Task: estimate the HISS result for an O vacancy with added F near the interface of GeO2 on Ge(001) (0.4 Å into the amorphous GeO2 from interface 1) (remark: one site in one model; shallow levels aren't counted).
Answer: preferred charge state for a Fermi level at the Ge valence-band edge 1 e and thermodynamically stable charge state for EF at the Ge CBM -1 e